Computed values

At the DFT-LDA level, a 0°-aligned MoSe2 bilayer undergoing interlayer slip from AbA-BcB to AbA-CaC stacking (P = 4 GPa along the layer normal, ABC notation starting at the bottom, uppercase for anion sites) (remark: not checked against measurements) shows a single-layer 2D elastic constant C11 of 124.4 N/m and a single-layer 2D elastic constant C12 of 26.0 N/m.
At the r2SCAN+rVV10 level, a 0°-aligned WS2 bilayer undergoing interlayer slip from AbA-BcB to AbA-CaC stacking (P = 0.5 GPa along the layer normal, ABC notation starting at the bottom, uppercase for anion sites) (remark: not checked against measurements) shows a single-layer 2D elastic constant C11 of 159.1 N/m and a single-layer 2D elastic constant C12 of 35.3 N/m.
According to DFT-LDA, a bilayer of α-In2Se3 (fourfold side up) on α-In2Se3 (fourfold side down) sliding from AbBcA BaCcB to AbBcA CbAaC stacking (under a vertical pressure of 1 GPa, sites lettered from the bottom, anions in capitals) (remark: not checked against measurements) has a single-layer 2D elastic constant C11 of 71.7 N/m and a single-layer 2D elastic constant C12 of 30.3 N/m.
According to r2SCAN+rVV10, R-type (parallel) bilayer InSe sliding from the AbbA BccB state to the AbbA CaaC state (P = 1 GPa along the layer normal, ABC notation starting at the bottom, uppercase for anion sites) (remark: not checked against measurements) has a single-layer 2D elastic constant C11 of 59.9 N/m and a single-layer 2D elastic constant C12 of 17.5 N/m.
According to r2SCAN+rVV10, antiparallel bilayer PtS2 sliding from AbC AcB to AbC BaC stacking (P = 8 GPa along the layer normal, ABC notation starting at the bottom, uppercase for anion sites) (remark: not checked against measurements) has a single-layer 2D elastic constant C11 of 96.4 N/m and a single-layer 2D elastic constant C12 of 26.7 N/m.